Simulation summary

With DFT (r2SCAN), we obtain for a chemically disordered alloy of Sc₀.₇₅Mn₀.₂₅Se (No. 225) a volume of 20.3 Å³ per atom.